{"compound": "Ge8S3Se2Te3", "space_group": "#12", "method": "SevenNet-l3i5 (machine-learned potential)", "lowest optical phonon frequency at Γ (imaginary shown as negative) [cm-1]": -99.36}
{"compound": "Ga2B2N3As", "space_group": "#25", "method": "PET-OMat-S (machine-learned potential)", "lowest optical phonon frequency at Γ (imaginary shown as negative) [cm-1]": -63.69}
{"compound": "P", "system": "sheet, +1.6% uniaxial strain along a shortest lattice vector", "method": "PET-OMat-S (machine-learned potential)", "lowest optical phonon frequency at Γ (imaginary shown as negative) [cm-1]": 126.6}
{"compound": "ScGaN2", "space_group": "#123", "method": "GGA-PBEsol", "lowest optical phonon frequency at Γ (imaginary shown as negative) [cm-1]": 100.4}
{"compound": "GeSi3", "space_group": "#31", "system": "(001) plane strained biaxially by +0.75%", "method": "MACE-MPA-0 (machine-learned potential)", "lowest optical phonon frequency at Γ (imaginary shown as negative) [cm-1]": 103.4}
{"compound": "Li2ClBr", "space_group": "#156", "method": "SevenNet-l3i5 (machine-learned potential)", "lowest optical phonon frequency at Γ (imaginary shown as negative) [cm-1]": 61.16}
{"compound": "H2PbNi2As2O10", "space_group": "#12", "method": "PET-OMat-S (machine-learned potential)", "remark": "not the ground state", "lowest optical phonon frequency at Γ (imaginary shown as negative) [cm-1]": 69.88}
{"compound": "Ga3PAs2", "space_group": "#44", "system": "ε = -2.25% along [001], all other strain components zero", "method": "GGA-PBE", "lowest optical phonon frequency at Γ (imaginary shown as negative) [cm-1]": 76.20}
{"compound": "Bi2Te3", "space_group": "#166", "method": "rev-vdW-DF2", "lowest optical phonon frequency at Γ (imaginary shown as negative) [cm-1]": 40.78}
{"compound": "K3ClI2", "space_group": "#164", "method": "MACE-MPA-0 (machine-learned potential)", "lowest optical phonon frequency at Γ (imaginary shown as negative) [cm-1]": 39.79}
{"compound": "Cd4Hg4S7Se", "space_group": "Pm", "method": "SevenNet-0 (machine-learned potential)", "lowest optical phonon frequency at Γ (imaginary shown as negative) [cm-1]": 17.32}
{"compound": "HfTiSi", "space_group": "#216", "method": "PET-OMat-S (machine-learned potential)", "lowest optical phonon frequency at Γ (imaginary shown as negative) [cm-1]": 136.6}
{"compound": "LiZn4PBi2", "space_group": "#123", "method": "PET-OMat-S (machine-learned potential)", "lowest optical phonon frequency at Γ (imaginary shown as negative) [cm-1]": -78.55}
{"compound": "Te2Ta2O9", "space_group": "#43", "method": "MACE-MPA-0 (machine-learned potential)", "lowest optical phonon frequency at Γ (imaginary shown as negative) [cm-1]": -27.03}
{"compound": "trigonal Mg3Sb2", "method": "DFT-LDA", "lowest optical phonon frequency at Γ (imaginary shown as negative) [cm-1]": 76.05}
{"compound": "BaPbZr2O6", "space_group": "#25", "method": "DFT-LDA", "lowest optical phonon frequency at Γ (imaginary shown as negative) [cm-1]": 46.96, "average electronic part of the relative permittivity": 5.471}
{"compound": "Mg3P2", "space_group": "P-3m1", "method": "PET-OMat-S+D3(BJ) (machine-learned potential)", "lowest optical phonon frequency at Γ (imaginary shown as negative) [cm-1]": 169.6}
{"compound": "TaRuRhCo", "space_group": "Pmmm", "system": "+1.5% uniaxial strain along [010]", "method": "PET-OMat-S (machine-learned potential)", "lowest optical phonon frequency at Γ (imaginary shown as negative) [cm-1]": 121.0}
{"compound": "HfSSe", "space_group": "#156", "method": "PET-OMAD-S+D3(BJ) (machine-learned potential)", "lowest optical phonon frequency at Γ (imaginary shown as negative) [cm-1]": 113.2}
{"compound": "TeSe", "space_group": "#154", "system": "(0001) plane strained biaxially by +1.6%", "method": "DFT-LDA", "lowest optical phonon frequency at Γ (imaginary shown as negative) [cm-1]": 41.15}
{"compound": "AlGa", "space_group": "#123", "system": "pressure: 6 GPa", "method": "MACE-MPA-0 (machine-learned potential)", "lowest optical phonon frequency at Γ (imaginary shown as negative) [cm-1]": 161.2}
{"compound": "Zn2SeTe", "space_group": "#156", "system": "uniaxial strain ε = +2% along [0001]", "method": "GGA-PBE", "lowest optical phonon frequency at Γ (imaginary shown as negative) [cm-1]": 45.72}
{"compound": "pyrite-type NiAs2", "method": "r2SCAN meta-GGA", "lowest optical phonon frequency at Γ (imaginary shown as negative) [cm-1]": 109.5}
{"compound": "Pb2HfTiO6", "space_group": "Pmm2", "method": "MACE-MPA-0 (machine-learned potential)", "lowest optical phonon frequency at Γ (imaginary shown as negative) [cm-1]": -48.21}